DFT results

Crystal  Space group  Theory  C44 [GPa]  Poisson's ratio (Voigt–Reuss–Hill average)  Isotropic aggregate VP [km s⁻¹]  Isotropic aggregate VS [km s⁻¹]  Debye characteristic temperature from elastic data [K]
MgIrZn2  I4/mmm  PET-MAD-S 1.6 (machine-learned potential)  86.11  0.296  4.496  2.421  331.6
BaAg2Si2  I4/mmm  PET-OMAD-S (machine-learned potential)  52.57  0.263  4.411  2.503  300.7